Simulation summary

1. AlRu in Pm-3m, chlorine interstitial migration, p(HCl) = p(H2) = 1 bar, assuming a dilute solution and no compound formation: r2SCAN+rVV10 + harmonic transition-state theory on rescaled r2SCAN geometries and vibrations (remark: not checked against measurements; the small cell strains the saddle, raising its energy) common logarithm of the permeability coefficient in atoms per metre per second at 100 °C -76.5, common logarithm of the permeability coefficient in atoms per metre per second at 400 °C -34.7, common logarithm of the permeability coefficient in atoms per metre per second at 800 °C -15.2